Within ωB97M-V without VV10//ωB97X-D3(BJ), gaseous RuO(OH) (name: hydroxooxoruthenium) (remark: not checked against measurements; a ground state's spin is unsure) is found to have a mean static electronic polarizability of 6.70 Å³.
Within optB88-vdW//rev-vdW-DF2, the reaction Ru(PhEt)(chd)* → Ru(cyclo[C(CHCH3)CHCHCHCHCH])(chd)* + H* on Ru(0001) (PhEt: ethylbenzene, chd: 1,3-cyclohexadiene) (remark: this method puts whole depositions too far uphill) is found to have a reaction energy (each species adsorbed separately) of -2.49 eV.
gaseous NOI (name: iodooxonitrogen) was studied in ωB97X-D3(BJ), where its N-O distance equals 1.133 Å, its N-I distance equals 2.295 Å and its I-N-O angle equals 115 degrees.
Within ωB97M-V//ωB97X-D3(BJ), gaseous MoO(OMe)⁺ (cation of: methoxooxomolybdenum) is found to have a ground-state spin multiplicity of 3.
Within PBE0-D3(BJ)/SMD//B3LYP-D4, the aqueous cleavage of the Si-O bond of Si(OSi(OH)3)(OH)2-OSi(OH)3 (a cluster model of SiO2) by HF (3 further explicit waters, etchant at 1 mol/L, associative path) (remark: this method missed its lab check) is found to have a Gibbs energy barrier at 25 °C (largest rise from the reactants or any minimum reached first) of 53.5 kJ/mol and a log10 of the Eyring rate per bond in s⁻¹ (25 °C, 1 mol/L of etchant) of 3.4.
Within rev-vdW-DF2, Ag_Co in CoSi(100) (Co/Si-terminated, site depth 0.9 Å) (silver relaxes away from the ideal site) (remark: this method missed its lab check on pure metals; the clean slab may be magnetic) is found to have a substitution energy (Ag taken from solid Ag, Co returned to ferromagnetic solid Co) of 1.25 eV.
gaseous TaCl5(PH3) (name: pentachloro(phosphine)tantalum) was studied in ωB97X-D3(BJ), where its zero-point energy equals 0.946 eV.
the gas-phase reaction [Al(tBu)3]2 → 2 Al(tBu)3 was studied in ωB97M(2)//PBE0-D3(BJ) (remark: the dimer is a loose pair), where its dissociation enthalpy at 298 K equals 39.1 kJ/mol.